Simulation summary

Crystal	Symmetry	Case	Theory	Remark	Result
pair of neutral Pd and Tl atoms in vacuum	-	lowest electronic state found, relative to the separated-atom limit	scalar-relativistic PBE0	not checked against measurements; lacks spin-orbit coupling, which matters here	interaction energy at a separation of 1.8 Å 7.529 eV; interaction energy at a separation of 2 Å 1.412 eV; interaction energy at a separation of 2.2 Å -0.998 eV; interaction energy at a separation of 2.4 Å -1.799 eV
monoclinic HfO₂	-	Mg incorporated on the Hf sublattice, total spin moment of 0 μB in the 0 charge state and 1 μB in the -1 charge state	DD-r²SCAN	one charge is never the lowest (negative U)	acceptor level (0/1-) above E_v 1.79 eV; acceptor level (0/1-) below E_c 4.79 eV
cleavage of hydrogen from surface-bound Si₂H₆, with SiH₃SiH₂ and H both staying adsorbed, on NiSi₂(111) terminated by silicon	-	-	harmonic transition-state theory on optB88-vdW//rev-vdW-DF2	the same calculation in rev-vdW-DF2 missed its lab check on barriers	log10(k_f/s⁻¹) at 200 °C 6.5; log10(k_f/s⁻¹) at 300 °C 7.5; log10(k_f/s⁻¹) at 400 °C 8.1; log10(k_rev/s⁻¹) at 300 °C, per site at unit coverages 1.6; log10 of the reactive sticking coefficient at 300 °C -4.1
CNH(ads) → NH(ads) + C(ads) on mixed-terminated (Al/Ni) NiAl(110)	-	-	RPBE//rev-vdW-DF2	not checked against measurements	energy of reaction with all species adsorbed separately -0.29 eV
Si₂Zr	Cmcm	interstitial Zr	PBEsol	the same calculation in r2SCAN missed its lab check on diffusion in compounds; a lower path may exist	migration energy along a 0.50 eV; sum of defect formation energy and migration barrier along a, stoichiometric crystal at 300 °C 6.76 eV; E_TS for migration along [100], with the unreconstructed defect as the energy zero 0.50 eV; activation energy for migration along [010] 3.98 eV; E_f + E_m for diffusion along [010], stoichiometric crystal at 300 °C 10.24 eV; E_sp − E_unrec (∥ b), saddle point minus unreconstructed defect 3.98 eV
an adlayer of atomic F on Mo(321)	-	1.11 nm² cell	rev-vdW-DF2	the surface itself rearranges; may be far too high, as forms that rebuild the surface were set aside	work function of the adsorbate-covered surface at 21.6 per nm² 6.94 eV; average Bader charge per adsorbate at a coverage of 21.6 nm⁻² -0.63 e; work function of the adsorbate-covered surface at 23.4 per nm² 6.98 eV; average Bader charge per adsorbate at a coverage of 23.4 nm⁻² -0.63 e
gas-phase protolysis RuCp2 + HI → RuCpI + CpH	-	-	ωB97X-D3(BJ)	-	entropy of reaction at 298 K and 1 bar 81.7 J/(mol K); ZPE correction to ΔH_rxn 7.7 kJ/mol
Au₂InY₂	P4/mbm	r2SCAN lattice parameters and atomic positions	r²SCAN+SOC + Boltzmann transport with a constant mean free path	the same calculation in r2SCAN missed its lab check; the mean Hall coefficient's sign depends on the scattering that is assumed; so anisotropic that a polycrystal's value can lie far from the mean	n_H(295 K) from the magnitude of the mean Hall coefficient 3.87 ×10²² cm⁻³; Hall mobility μ_H at 295 K per nanometer of mean free path 0.886 cm²/(V s)
COOH(ads) → CO₂(ads) + H(ads) on Ru(0001) at an O precoverage of 11.8 nm⁻²	-	in-plane cell area 1.02 nm²	harmonic transition-state theory on rev-vdW-DF2	this method missed its lab check on clean surfaces' barriers	log10(k_f/s⁻¹) at 200 °C -0.4; log10(k_f/s⁻¹) at 300 °C 1.9; log10(k_f/s⁻¹) at 400 °C 3.6; log10(k_rev/s⁻¹) at 300 °C, per site at unit coverages -3.2
adsorbed TaH(CH₃)₃Cl + adsorbed H → adsorbed Ta(CH₃)₃Cl + adsorbed H₂ on Al-terminated Al₃Ta(110)	-	-	rev-vdW-DF2	the saddle is only one stage's, and another may be higher; DFT didn't follow the whole path	breaking Ta-H bond distance at the TS 2.19 Å; H–H separation in the transition state for the incipient bond 0.79 Å; magnitude of the TS imaginary frequency with the slab atoms held fixed 279 cm-1; Bader charge on the adsorbate in the transition state (net) -1.71 e; E_ZPE(TS) − E_ZPE(IS) 0.03 eV
Al(N(CH₃)₂)2I* → Al(N(CH₃)₂)2* + I* on the Al/Sc-terminated Al₃Sc(111) surface	-	-	harmonic transition-state theory on RPBE//rev-vdW-DF2	no saddle, as the path falls straight to the products	log10(k_rev/s⁻¹) at 300 °C, per site at unit coverages 6.9; log10 of the reactive sticking coefficient at 300 °C -2.3
slab model of the orthorhombic Pca21 Hf₀.₅Zr₀.₅O₂ (001) surface (free-standing, 6 cation layers)	-	polar axis c, Hf and Zr in alternate planes, with 2 × (OH⁻ added on the positive face and H⁺ added on the negative face) per 26 Å² cell, faces named by its polarization as cut	r²SCAN+rVV10	not checked against measurements; the film left that phase as it relaxed, and what it became depends on the search	average cation Bader charge in cation layer 1 (counted from the positive polar surface) 2.64 e; average cation Bader charge in cation layer 2 (counted from the positive polar surface) 2.66 e; average cation Bader charge in cation layer 3 (counted from the positive polar surface) 2.66 e; average cation Bader charge in cation layer 4 (counted from the positive polar surface) 2.66 e; average cation Bader charge in cation layer 5 (counted from the positive polar surface) 2.66 e; average cation Bader charge in cation layer 6 (counted from the positive polar surface) 2.64 e
gas-phase reaction SeH(SH) → Se + H2S	-	-	transition-state theory on ωB97M(2)//PBE0-D3(BJ)	not checked against measurements; the saddle lies below the separated products; the products need a change of spin	log10 of the high-pressure-limit rate constant in s⁻¹ at 200 °C -5.0; log10 of the high-pressure-limit rate constant in s⁻¹ at 300 °C -1.9; log10 of the high-pressure-limit rate constant in s⁻¹ at 400 °C 0.4
a-SiO₂ with an OH site density of 4.1 sites/nm²	-	tetrakis(dimethylamido)hafnium adsorbed on a full inhibitor layer of dichlorodimethylsilane (bound by SiMe2Cl2 + H* → SiC2H6Cl* + HCl; 2.8 per nm²), less one molecule per cell,, A = 1.45 nm² per cell	transition-state theory on rev-vdW-DF2//r²SCAN+rVV10	not checked against measurements; one patch of a glass that a learned potential made; the slab has a lower form; with estimated vibrations	decadic logarithm of the molecular desorption rate constant in s⁻¹ at 150 °C 12.0
an isolated pair of neutral C and Mn atoms	-	lowest electronic state found	scalar-relativistic r²SCAN	-	E_HOMO at R = 0.35 Å -2.89 eV; E_HOMO at R = 0.4 Å -2.88 eV; E_HOMO at R = 0.45 Å -2.88 eV; E_HOMO at R = 0.5 Å -2.91 eV; E_HOMO at R = 0.6 Å -3.02 eV; E_HOMO at R = 0.7 Å -3.28 eV
low-density non-crystalline InGaZnO₄ (mass density 5.53 g/cm³)	-	Ga atom (neighbours O at 1.81, 1.83, 1.84 and 1.86 Å; nearest metal Zn at 3.03 Å), pristine structure from quench run 1	r²SCAN ΔSCF	not checked against measurements; a learned potential made the glass	Ga 2p core-level binding energy shift relative to the Ga average in the defect-free film -0.70 eV
a-Si₃N₄ with 4.3 NH₂/nm² and 4.3 NH/nm²	-	reaction [CH3O3S]* + Ru(tmm)(CO)3 → [CH3O3S]Ru(tmm)(CO)2* + CO (Ru(tmm)(CO)3 = tricarbonyl(trimethylenemethane)ruthenium) at a full inhibitor layer of methanesulfonic acid (bound by MeSO3H + NH2* → CH3SO3* + NH3; 3.4 per nm²), 1.16 nm² surface unit cell, gas-phase pressure of 10 Pa	transition-state theory on ωB97M-V//r²SCAN+rVV10	not checked against measurements; an unconfirmed saddle; its edge-sharing tetrahedra may be unusually reactive; one patch of a glass that a learned potential made; the slab has a lower form; with estimated vibrations	Arrhenius parameter E_a for the rate constant from the adsorbed state at 250 °C 1.83 eV; lg(k/s⁻¹) for the reaction starting from the adsorbed state, 250 °C -4.1; log10 of the reverse rate constant in s⁻¹ at 250 °C 8.5; log10 of the reaction probability at 250 °C -15.6
SrPb3	Pm-3m	r2SCAN structure	r²SCAN+SOC + Boltzmann transport with a constant mean free path	the same calculation in r2SCAN missed its lab check; the lattice has imaginary phonons at 295 K in one or more functionals	n_H(295 K) from the magnitude of the mean Hall coefficient 0.306 ×10²² cm⁻³; Hall mobility μ_H at 295 K per nanometer of mean free path 6.72 cm²/(V s)
the gas-phase dissociative ionization e⁻ + TiCl3(OiPr) → TiCl2(OiPr) + Cl⁺ + 2 e⁻	-	-	ωB97M-V//ωB97X-D3(BJ)	not checked against measurements	thermochemical threshold at 0 K 16.80 eV
amorphous In-Ga-Zn oxide (In:Ga:Zn = 3:1:1)	-	O atom (bonded to 3 In and 1 Zn; 3.88 Å from the defect) at interstitial H (charge -1; as H on metal; nearest metals Ga at 1.6 Å, Ga at 2.1 Å, Ga at 3.1 Å, In at 3.2 Å and In at 3.2 Å)	r²SCAN	such values missed their lab check; a learned potential made the glass; usually not the lowest form at this charge	nuclear quadrupole coupling constant C_Q of ¹⁷O 3.98 MHz; EFG asymmetry parameter η 0.23
amorphous In-Ga-Zn oxide (In:Ga:Zn = 3:1:2)	-	Ga atom (bonded to 5 O at 1.84 to 2.24 Å), defect-free, quenched sample 4	LAK on r²SCAN geometries	such values missed their lab check; a learned potential made the glass	⁷¹Ga C_Q 23.6 MHz
Ca-Hf codoped zincblende GaN with 25% and 25% of the cations replaced, respectively	-	cell and ions relaxed to zero stress, single Ga₂₄Ca₁₂Hf₁₂N₄₈ SQS cell	LDA	the same calculation in HSE06 missed its lab check	theoretical band gap (counting any defect levels) 1.2 eV
reactant complex of the gas-phase reaction HfCpCl3 + SiF(OSiH3)3 → HfCl3F + Si(OSiH3)3(cyclo[CHCHCHCHCH])	-	singlet; second reactant: a molecular model of a fluoride; surface modeled: silica	PBE0-D3(BJ)//ωB97X-D3(BJ)	not checked against measurements	relative enthalpy at 298 K (vs. separated reactants) -29.1 kJ/mol
gaseous Ru(CO)3(NCMe)⁻	-	doublet, anion of: (acetonitrile)tricarbonylruthenium	ωB97X-D3(BJ)	-	zero-point vibrational energy (ZPVE) 1.911 eV